Computed values

Ca4CeNp3N8 (space group #166) was studied in r2SCAN, where its volume equals 15.3 Å3/atom.
Within r2SCAN, Ba3Ca7 (space group #12) is found to have a volume of 49.1 Å3/atom.